## interstitial O at the Σ5 (310)[001] symmetric tilt grain boundary in θ-CuAl2, one solute atom per 0.91 nm²
RPBE results
remark: not checked against measurements
segregation energy for the energetically preferred site, interstitial solute in bulk CuAl2 as reference (negative = stable segregation): -0.17 eV